step in which adsorbed CH3 and adsorbed O react to give adsorbed CH2 and adsorbed OH on Ru(10-15)
functional: optB88-vdW//rev-vdW-DF2
remark: not checked against measurements
reaction energy (each species adsorbed separately): 0.37 eV